Computed values

Within r²SCAN, a Ga atom (bonded to 5 O; 2.33 Å from the defect) at an O vacancy holding two H (charge +2; as one H on metal and a hydroxyl; the missing O was bonded to 1 In and 2 Ga; nearest metals Ga at 1.9 Å, Ga at 2.1 Å, In at 2.3 Å, Zn at 2.9 Å and Zn at 3.1 Å) in amorphous form of InGaZnO4 (remark: not checked against measurements; a learned potential made the glass; includes a lasting rearrangement of the glass; without the cell's charged background, about 0.2 eV higher per unit of positive charge; with the core hole its sign may differ) is found to have an initial-state ΔBE(Ga 1s) vs. the Ga mean in the defect-free film of 0.09 eV and an initial-state contribution to the Ga 1s binding energy shift, referenced to the same atom with no defect present of 0.00 eV.
The reaction O-H* + MoO2Br2 → O-MoO2Br* + HBr at a full inhibitor layer of (dimethylamino)trimethylsilane (bound by SiMe3(NMe2) + H* → SiC3H9* + C2H7N; 2.8 per nm²) on amorphous SiO2 with 4.1×10¹⁴ OH/cm² (1.45 nm² cell, gas at 10 Pa) was studied in transition-state theory on r²SCAN+rVV10 (remark: not checked against measurements; one patch of a glass that a learned potential made; the slab has a lower form; with estimated vibrations), where its activation energy for reaction out of the adsorbed state from the Arrhenius equation at 400 °C equals 1.17 eV, its log10 of the prefactor of the reaction from the adsorbed state in s⁻¹ at 400 °C equals 11.9, its log10 of the rate constant from the adsorbed state in s⁻¹ at 400 °C equals 3.1, its log10(k_−1/s⁻¹) for the reverse step at 400 °C equals 6.3 and its log10 of the reaction probability at 400 °C equals -11.5.